First-principles data

Calculations on the midpoint of the γ-line for 1/6[11-2] slip on (111) in a disordered fcc Cu0.75Ag0.25 solid solution (local composition same as the bulk alloy (unsegregated)) with RPBE on r2SCAN geometries (remark: not checked against measurements) yield a generalized stacking fault energy (GSFE) of 106 mJ/m².
Calculations on a body-centered cubic Mo0.667Re0.333 random alloy midway through 1/2[1-11] slip on the (110) plane (local composition same as the bulk alloy (unsegregated)) with DFT-r2SCAN (remark: not checked against measurements) yield a generalized stacking fault energy (GSFE) of 1188 mJ/m².
Calculations on the midpoint of the slip by 1/2[1-11] on (110) in a random bcc Mo0.5Ta0.5 alloy (without segregation) with DFT-r2SCAN (remark: not checked against measurements) yield a generalized stacking fault energy (GSFE) of 1314 mJ/m².
With PBEsol on r2SCAN geometries, we obtain for a body-centered cubic W0.75Re0.25 random alloy midway through 1/2[1-11] slip on the (110) plane (local composition same as the bulk alloy (unsegregated)) (remark: not checked against measurements) a generalized stacking fault energy (GSFE) of 1384 mJ/m².
Calculations on the midpoint of the γ-line for 1/6[11-2] slip on (111) in a disordered fcc Au0.917Ni0.083 solid solution (local composition same as the bulk alloy (unsegregated)) with PBEsol on r2SCAN geometries (remark: not checked against measurements) yield a generalized stacking fault energy (GSFE) of 104 mJ/m².
Calculations on a body-centered cubic W0.5V0.5 random alloy midway through 1/2[1-11] slip on the (110) plane (local composition same as the bulk alloy (unsegregated)) with PBEsol on r2SCAN geometries (remark: not checked against measurements) yield a generalized stacking fault energy (GSFE) of 1361 mJ/m².
With PBEsol on r2SCAN geometries, we obtain for a body-centered cubic W0.25Ta0.75 random alloy midway through 1/2[1-11] slip on the (110) plane (local composition same as the bulk alloy (unsegregated)) (remark: not checked against measurements) a generalized stacking fault energy (GSFE) of 1025 mJ/m².
With PBEsol on r2SCAN geometries, we obtain for the midpoint of the γ-line for 1/6[11-2] slip on (111) in a disordered fcc Ir0.75Pt0.25 solid solution (local composition same as the bulk alloy (unsegregated)) (remark: not checked against measurements) a generalized stacking fault energy (GSFE) of 559 mJ/m².
With PBEsol on r2SCAN geometries, we obtain for the midpoint of the γ-line for 1/6[11-2] slip on (111) in a disordered fcc Au0.917Pd0.083 solid solution (local composition same as the bulk alloy (unsegregated)) (remark: not checked against measurements) a generalized stacking fault energy (GSFE) of 112 mJ/m².
Calculations on the midpoint of the γ-line for 1/6[11-2] slip on (111) in a disordered fcc Ag0.75Au0.25 solid solution (local composition same as the bulk alloy (unsegregated)) with PBEsol on r2SCAN geometries (remark: not checked against measurements) yield a generalized stacking fault energy (GSFE) of 120 mJ/m².
With RPBE on r2SCAN geometries, we obtain for the half-way point of a 1/3[1-100] shear on the (0001) plane of a random hcp Ru0.667Ir0.333 alloy (local composition same as the bulk alloy (unsegregated)) (remark: not checked against measurements) a generalized stacking fault energy (GSFE) of 806 mJ/m².
Calculations on the midpoint of the slip by 1/6[11-2] on (111) in a random fcc Ag0.75Pd0.25 alloy (without segregation) with DFT-r2SCAN (remark: not checked against measurements) yield a generalized stacking fault energy (GSFE) of 127 mJ/m².
Calculations on the midpoint of the γ-line for 1/6[11-2] slip on (111) in a disordered fcc Cu0.917Ag0.083 solid solution (local composition same as the bulk alloy (unsegregated)) with RPBE on r2SCAN geometries (remark: not checked against measurements) yield a generalized stacking fault energy (GSFE) of 131 mJ/m².
Calculations on the half-way point of a 1/3[1-100] shear on the (0001) plane of a random hcp Ru0.917Ti0.083 alloy (local composition same as the bulk alloy (unsegregated)) with RPBE on r2SCAN geometries (remark: not checked against measurements) yield a generalized stacking fault energy (GSFE) of 745 mJ/m².
With DFT-r2SCAN, we obtain for the midpoint of the γ-line for 1/6[11-2] slip on (111) in a disordered fcc Cu0.917Si0.083 solid solution (local composition same as the bulk alloy (unsegregated)) (remark: not checked against measurements) a generalized stacking fault energy (GSFE) of 149 mJ/m².
With PBEsol on r2SCAN geometries, we obtain for the midpoint of the γ-line for 1/6[11-2] slip on (111) in a disordered fcc Cu0.667Zn0.333 solid solution (local composition same as the bulk alloy (unsegregated)) (remark: not checked against measurements) a generalized stacking fault energy (GSFE) of 132 mJ/m².